Calculated properties

Crystal & Method & Remark & Result \\
\hline
Pm-3m TiTc(110) on F-43m InP(110) & r2SCAN+rVV10 with HSE06 band edges & this method failed a lab check: a barrier's change between two metals on one substrate & n-type SBH -0.03 eV; p-type SBH 1.41 eV \\
orthorhombic CuTe(001) deposited on tetragonal IrO$_{2}$(110) & r2SCAN+rVV10 & - & work of separation W$_{sep}$ 0.56 J/m2; minimum interfacial distance 2.38 Å; contact potential difference Φ(CuTe) − Φ(IrO$_{2}$) -1.39 eV \\
amorphous Al$_{0.8}$P$_{0.2}$O$_{1.7}$ gate dielectric on GaN & r2SCAN with hybrid band edges & a learned potential made the glass & valence-band offset ΔE$_{v}$ (barrier for holes) 1.547 eV \\
single-layer PbI$_{2}$/VN(100) & r2SCAN+rVV10 with HSE06 band edges & this method failed a lab check: a barrier's change between two contacts, against spectra & p-type SBH 2.904 eV \\
largely disordered LaY on amorphous ZrO2 with 7 O/nm² between them & DFT (r2SCAN) & a learned potential made the glass; this method failed its lab check & EWF 3.596 eV \\
hexagonal Tm(0001) deposited on rhombohedral PdCoO$_{2}$(01$\bar{1}$2) & r2SCAN+rVV10 & - & work of separation W$_{sep}$ 4.60 J/m2; minimum interfacial distance 2.02 Å; contact potential difference Φ(Tm) − Φ(PdCoO$_{2}$) -1.53 eV \\
tetragonal Cu$_{2}$WS$_{4}$(001)/tetragonal ThCl$_{4}$(001) & r2SCAN+rVV10 with HSE06 band edges & - & valence band offset of Cu$_{2}$WS$_{4}$ with respect to ThCl$_{4}$ 1.55 eV; conduction band offset of Cu$_{2}$WS$_{4}$ with respect to ThCl$_{4}$ -1.22 eV \\
InAlAs$_{2}$(110) covered by ScAg & r2SCAN with HSE06 band edges & this method failed its lab check & n-type SBH 0.39 eV; p-type SBH 0.97 eV \\